DFT results

At the r2SCAN level, HfNbSnC (P-3m1) shows a density of 10.06 g/cm³, a mean distance to the nearest neighbour of 2.425 Å, a lattice constant a of 3.303 Å, a lattice constant c of 14.05 Å and a mean distance from the Sn site to its 12 nearest neighbours of 3.159 Å. According to r2SCAN, TaRuAl (Imma) has a density of 11.26 g/cm³, a mean distance to the nearest neighbour of 2.635 Å, a lattice constant a of 5.073 Å, a lattice constant b of 5.161 Å, a lattice constant c of 6.959 Å and a mean distance from the Ru site to its 6 nearest neighbours of 2.534 Å. According to rVV10, SbSeH (P-1) has a density of 4.814 g/cm³, a mean distance to the nearest neighbour of 2.124 Å, a lattice constant a of 3.814 Å, a lattice constant b of 5.501 Å, a lattice constant c of 7.024 Å and a mean distance from the Sb site to its first shell of neighbours of 2.919 Å. According to r2SCAN, rock-salt BaO (Fm-3m) (+1.2% biaxial strain in the (001) plane) has a density of 5.885 g/cm³, a mean distance to the nearest neighbour of 2.748 Å, a shortest distance from O to its first shell of neighbours of 2.748 Å, a longest distance from O to its first shell of neighbours of 2.805 Å and a strain normal to the (001) plane of -0.852 %. When unstrained BaO (Fm-3m) is measured, the density is 5.992 g/cm³.